DFT results

With HSE06 ΔSCF on r²SCAN+rVV10 geometries, we obtain for a surface Al atom (bonded to 3 O, and to C of the adsorbate; 0.4 Å above the adsorbate-free surface's top heavy atom) beside intact adsorbed AlMeCl2 on bare, unpassivated (0001) surface of the α polymorph of Al2O3 (adsorption density 0.73 nm⁻²) (remark: its lab check passed, but had no case like this; its calibration, in a metal, may not carry over) a binding energy E_b of the aluminum 2p3/2 level with respect to the vacuum level of the surface without adsorbates (calibrated to one measured line) of 78.99 eV.
With PBEsol ΔSCF on r²SCAN+rVV10 geometries, we obtain for an Al atom (bonded to 3 Cl, and to F of the surface) of intact adsorbed AlCl3 on fluorinated monoclinic HfO2(-111), with 18.3 F per nm² (coverage 0.76 per nm²) (remark: its lab check passed, but had no case like this; the surface is metastable, as it has a lower form; its calibration, in a metal, may not carry over; a bond of the surface opens) a binding energy E_b of the aluminum 2p3/2 level with respect to the vacuum level of the surface without adsorbates (calibrated to one measured line) of 81.81 eV.
With RPBE ΔSCF on r²SCAN+rVV10 geometries, we obtain for a surface Al atom (bonded to 6 Al, and to N of the adsorbate; 0.6 Å above the adsorbate-free surface's top heavy atom; one of 2 alike) beside intact adsorbed Sn(NMe2)4 on adsorbate-free Al(111) (adsorption density 0.91 nm⁻²) (remark: its lab check passed, but had no case like this; partly dissociated, with a bond stretched by over 18%; at best metastable, as a reacted form is lower) a BE(Al 2p3/2) relative to the Fermi edge with single-line experimental calibration of 72.83 eV and an Al 2p3/2 relative binding energy (substrate line set to zero) of 0.18 eV.
Calculations on a surface Al atom (bonded to 3 N, and to C of the adsorbate; 1.9 Å below the adsorbate-free surface's top heavy atom) beside intact adsorbed SiMe3(NMe2) on AlN(0001) with 3/4 ML of F (1 ML = one per top-layer Al atom) (adsorption density 1.00 nm⁻²) with PBEsol ΔSCF on r²SCAN+rVV10 geometries (remark: its lab check passed, but had no case like this; the slab has an unscreened polarization field; the slab's own field lowers the top's lines by roughly 0.55 eV against the substrate's; its calibration, in a metal, may not carry over; a bond of the surface opens) yield a binding energy E_b of the aluminum 2p3/2 level with respect to the vacuum level of the surface without adsorbates (calibrated to one measured line) of 80.16 eV.
Calculations on an Al atom (bonded to 3 Cl, and to N of the surface) of intact adsorbed AlCl3 on fully NH-covered TiN(111), with NH on the N sites that continue the bulk lattice (adsorption density 1.08 nm⁻²) with RPBE ΔSCF on r²SCAN+rVV10 geometries (remark: its lab check passed, but had no case like this; an idealized termination; its calibration, in a metal, may not carry over; a bond of the surface opens) yield a BE(Al 2p3/2) relative to the Fermi edge with single-line experimental calibration of 74.40 eV.
Calculations on an Al atom (bonded to 2 C and Cl, and to Ge of the surface) of intact adsorbed AlMe2Cl on pristine Si0.5Ge0.5(100) with buckled dimers in a p(2×2) arrangement (adsorption density 0.82 nm⁻²) with HSE06 ΔSCF on r²SCAN+rVV10 geometries (remark: its lab check passed, but had no case like this; one random arrangement of the alloy; its calibration, in a metal, may not carry over; at best metastable, as a reacted form is lower) yield a binding energy E_b of the aluminum 2p3/2 level with respect to the vacuum level of the surface without adsorbates (calibrated to one measured line) of 77.88 eV.
Calculations on an Al atom (in C4H10AlO; bonded to O and C, and to Cl of the surface) of reacted AlMe2(OiPr) (split into C4H10AlClO (with Cl from the slab, with no bond to the surface) and CH3 (on Si)) on (111) face of silicon whose topmost atoms each carry a single chlorine atom (adsorption density 0.87 nm⁻²) with PBEsol ΔSCF on r²SCAN+rVV10 geometries (remark: its lab check passed, but had no case like this; its calibration, in a metal, may not carry over; other products may be lower) yield a binding energy E_b of the aluminum 2p3/2 level with respect to the vacuum level of the surface without adsorbates (calibrated to one measured line) of 79.51 eV.
Calculations on an Al atom (in CH4AlO; bonded to O and C, and to 2 O of the surface) of the adsorbed product of the step O-AlMe2* + H2O → O-AlMe(OH)* + CH4 (earlier: AlMe3 monomer binds at O-H and loses Me as CH4) on hydroxylated (0001) slab of hexagonal La2O3 (OH coverage: 10.0 nm⁻²) (adsorption density 0.83 nm⁻²) with r²SCAN ΔSCF on r²SCAN+rVV10 geometries (remark: its lab check passed, but had no case like this; one of several forms of this termination; the surface is metastable, as it has a lower form; its calibration, in a metal, may not carry over; the product may have lower forms; a little less sure, as it converged slowly) yield a binding energy E_b of the aluminum 2p3/2 level with respect to the vacuum level of the surface without adsorbates (calibrated to one measured line) of 77.00 eV.